First-principles data

LAK on r²SCAN geometries gives an O atom (bonded to 2 Ga and 2 Zn; to 1 Ga and 2 Zn without the defect; 3.22 Å from the defect) at an O vacancy (charge +2; the missing O was bonded to 3 In and 1 Ga; nearest metals Ga at 2.1 Å, In at 2.3 Å, In at 2.4 Å, In at 2.5 Å and Zn at 3.1 Å) in amorphous InGaZnO4 (remark: such values missed their lab check; a learned potential made the glass; includes a lasting rearrangement of the glass) a ¹⁷O QCC (C_Q) of 2.99 MHz.
LAK on r²SCAN geometries gives an O atom (bonded to 3 Ga at 1.83 to 1.92 Å) in amorphous Ga-Zn-O with Ga:Zn = 5:1 (defect-free, melt-quenched sample 1) (remark: such values missed their lab check; a learned potential made the glass) a ¹⁷O QCC (C_Q) of 5.65 MHz.